Calculations on α-RbAlF4 in No. 127 with an optimally tuned hybrid (PBE-based, with a spin-orbit correction) yield a calculated difference between the minimum direct gap and the fundamental gap with the optimally tuned hybrid functional of 0.13 eV.